First-principles data

Tl2Ni3S4 [Fddd] by PBE => calculated energy gap 0.50 eV